Calculated properties

HfSe₂Te₆TiZr₂ (space group P1, No. 1)
functional: HSE06+D3(BJ)
DOS within ~0.4 eV of EF: 0.169 states/eV per atom

Sr-Ca-Sn compound SrCaSn (space group F4̄3m, No. 216), (110) slab, thickness t = 8.2 Å
functional: DFT (PBEsol)
surface energy σ: 0.62 J m⁻²

Br₂ClRb (space group Cm, No. 8), (010) slab, thickness t = 5.1 Å
functional: DFT (PBEsol)
valence band maximum below the vacuum level: 6.58 eV

Ba-Sr-Cu compound Ba₂Sr₂Cu (space group P4/mmm, No. 123), neutral interstitial strontium, simulation box of 30 atoms
functional: r2SCAN meta-GGA
remark: doubtful: the cell, or its vacuum, may be too small for this result
DOS within ~0.4 eV of EF: 1.208 states/eV per atom

Bi5SbSe3Te6 (space group Cm), sheet, 1 layer
functional: DFT-LDA
remark: doubtful
valence band maximum below the vacuum level: 5.47 eV

La-Pt-Al compound LaPtAl (space group Pnma, No. 62), zinc atom occupying a platinum lattice site, 1 of 8 replaced
functional: DFT (PBEsol)
substitution energy E_sub: 2.14 eV

Ba-Sr-In-Ga compound Ba₂Sr₃InGa₅ (space group P6̄m2, No. 187), lead atom occupying a gallium lattice site (3-fold site), 1 of 20 replaced
functional: DFT (PBEsol)
substitution energy E_sub: 0.10 eV

Cr₃NbTi₂N₆ (chromium niobium titanium nitride) (space group P3m1, No. 156), neutral missing chromium atom (site 2 of 3), simulation box of 48 atoms
functional: HSE06 hybrid DFT
net magnetic moment of the simulation cell (spin only): 29 Bohr magnetons
largest local spin magnetic moment μ_spin: 2.622 Bohr magnetons